First-principles data

formula; system; theory; remark; trap energy E_T − E_V for the +2/0 transition, with respect to the a-La₂O₃ valence band [eV]; E_CBM(a-La₂O₃) − ε(+2/0) [eV]; trap energy E_T − E_V for the +2/0 transition, with respect to the a-SiO₂ valence band [eV]; E_CBM(a-SiO₂) − ε(+2/0) [eV]
near-interfacial O_i defect in an a-La₂O₃/a-SiO₂ stack; distance to interface 1 = 1.8 Å, in a-La₂O₃, CN(La) = 4 at q = +2, CN(La) = 4 at q = -2; hybrid DFT (HSE06); "one site in one model; the defect moves or rebonds away from this site; not converged with the cell's size; its depth differs with its charge; this method missed its lab check"; 1.34; 3.39; 3.42; 4.05